## diffusion of the pair of substitutional As and a vacancy on Si sites along the Σ13 (510)[001] symmetric tilt grain boundary in diamond-cubic Si, q = 0
DFT-PBEsol results
remark: not checked against measurements
segregation energy from the same defect in bulk Si (negative if bound): -1.17 eV